## single-silanol-terminated (101) surface of α-cristobalite SiO2 with a hydroxyl density of 4.9 nm⁻², etch step (*O)3SiH + HF(g) + H2O(g) → (*O)2SiHF + *OH + H2O(g) (HF breaking the Si-O back bond, with H2O as the proton's relay), in-plane cell area of 1.63 nm²
r2SCAN+rVV10 results
new Si-F bond length in the product: 1.59 Å
new O-H bond length in the product: 0.96 Å

## silicon (100) surface in the 2×1 reconstruction with one fluorine atom at each end of every dimer, etch step (*Ge)(*Si)SiF2 + F2(g) → (*Ge)SiF3 + *SiF (F2 breaking the Si-Si back bond; once the site has reacted with 1 F2; Ge in place of one of the site's Si neighbours), in-plane cell area of 1.18 nm²
r2SCAN+rVV10 results
length of the new Si-F bond in the product (shorter of two): 1.59 Å
length of the new Si-F bond in the product (longer of two): 1.65 Å